HSE06 hybrid DFT predicts that monoclinic Li2CuVS3Se (#8) has a mean interatomic distance between copper and its 6 nearest neighbouring atoms of 2.465 Å and a mean interatomic distance between lithium and its 6 nearest neighbouring atoms of 2.663 Å.